RPBE ΔSCF on r2SCAN+rVV10 geometries run on clean Ru(0001), C atom (bonded to H, 2 C and Ru, and to Ru of the surface; one of 2 alike) of intact adsorbed (benzene)(1,3-cyclohexadiene)ruthenium, surface coverage 0.99 nm⁻² (remark: not checked against measurements; partly dissociated, with a bond stretched by over 18%; at best metastable, as a reacted form is lower) finished: core-level C 1s binding-energy shift (relative to C bonded to H, 2 C and Ru in gaseous Ru(C6H6)(chd), 1.41, 1.42 and 2.21 Å from its heavy neighbours, after adding the adsorbate-free surface's work function) = -1.11 eV
r2SCAN ΔSCF on r2SCAN+rVV10 geometries run on α-cristobalite SiO₂(101) surface with 4.9 single silanol groups per nm², C atom (in C2H6InO3; bonded to 3 H and In) of the adsorbed product of the step O-InMe2* + O3 → O-InMe(CH2-OOOH)* (earlier: InMe3 binds at O-H and loses Me as CH4), surface coverage 0.61 nm⁻² (remark: not checked against measurements; the product may have lower forms) finished: shift in carbon 1s binding energy from that of carbon bonded to 3 H and In in trimethylindium vapour = 0.06 eV, initial-state part of the C 1s shift (relative to C bonded to 3 H and In in gaseous InMe3) = 0.77 eV, final-state (screening) part of the C 1s shift (relative to C bonded to 3 H and In in gaseous InMe3) = -0.71 eV
RPBE ΔSCF on r2SCAN+rVV10 geometries run on O(2×1)/Mo(110) with threefold-hollow adsorption at θ_O = 0.5, C atom (bonded to O and Ru) of intact adsorbed tricarbonyl(1,3-cyclohexadiene)ruthenium, surface coverage 0.89 nm⁻² (remark: not checked against measurements; at best metastable, as a reacted form is lower) finished: core-level C 1s binding-energy shift (relative to C bonded to O and Ru in gaseous Ru(chd)(CO)3, after adding the adsorbate-free surface's work function) = -1.61 eV
r2SCAN ΔSCF on r2SCAN+rVV10 geometries run on F-covered Si(100)-p(2×1) with all dimers doubly occupied (one F per dimer Si), C atom (in CH3; bonded to 3 H, and to Si of the surface) of reacted GaMe3 (split into C2H6Ga (on Si) and CH3 (on Si)), surface coverage 0.85 nm⁻² (remark: not checked against measurements; other products may be lower) finished: C 1s core-level shift relative to C bonded to 3 H and Ga in gas-phase GaMe3 = 0.07 eV, initial-state part of the C 1s shift (relative to C bonded to 3 H and Ga in gaseous GaMe3) = 2.07 eV, final-state (screening) part of the C 1s shift (relative to C bonded to 3 H and Ga in gaseous GaMe3) = -2.00 eV